1. Ti3MnCo2 [P4/mmm]: DFT (r2SCAN) reflectance (λ = 450 nm) 56 %, reflectance (λ = 550 nm) 55 %, reflectance (λ = 633 nm) 53 %, reflectance (λ = 650 nm) 54 %
2. BaCaPd4 [F-43m]: DFT (r2SCAN) reflectance (λ = 450 nm) 42 %, reflectance (λ = 550 nm) 60 %, reflectance (λ = 633 nm) 56 %, reflectance (λ = 650 nm) 54 %
3. CaInSnBi [Pmmm]: r2SCAN+rVV10 reflectance (λ = 450 nm) 72 %, reflectance (λ = 550 nm) 75 %, reflectance (λ = 633 nm) 75 %, reflectance (λ = 650 nm) 75 %
4. Zr2Au3 [P4/nmm]: DFT (r2SCAN) reflectance (λ = 450 nm) 51 %, reflectance (λ = 550 nm) 54 %, reflectance (λ = 633 nm) 52 %, reflectance (λ = 650 nm) 51 %
5. BaPtAl [P4/nmm]: r2SCAN+rVV10 reflectance (λ = 450 nm) 44 %, reflectance (λ = 550 nm) 60 %, reflectance (λ = 633 nm) 66 %, reflectance (λ = 650 nm) 66 %
6. Ti2V3B6 [Cmmm]: DFT (r2SCAN) reflectance (λ = 450 nm) 48 %, reflectance (λ = 550 nm) 49 %, reflectance (λ = 633 nm) 51 %, reflectance (λ = 650 nm) 51 %
7. Sc6CN2S3 [C2/m]: DFT (r2SCAN) reflectance (λ = 450 nm) 30 %, reflectance (λ = 550 nm) 25 %, reflectance (λ = 633 nm) 18 %, reflectance (λ = 650 nm) 17 %
8. ZrRhSn [P-62m]: DFT (r2SCAN) reflectance (λ = 450 nm) 52 %, reflectance (λ = 550 nm) 53 %, reflectance (λ = 633 nm) 51 %, reflectance (λ = 650 nm) 51 %